Calculated properties

## amorphous InGaZnO4 (cooled at 3 K/ps), O vacancy (charge +1; the missing O was bonded to 3 In; nearest metals In at 2.1 Å, In at 2.2 Å, In at 2.3 Å, Zn at 2.9 Å and Ga at 3.4 Å)
LAK on r²SCAN geometries results
remark: not checked against measurements; a learned potential made the glass; this form is never the stable one in HSE06
square root of the second central moment of the full EPR spectrum due to In, Ga and H hyperfine interactions: 267.3 mT
RMS field spread σ<sub>B</sub> of the whole In, Ga and H EPR hyperfine pattern about its center of gravity (largest single-nucleus contribution excluded): 70.1 mT
participation ratio P of the spin distribution (~170-atom cell, whole cell = 1): 0.067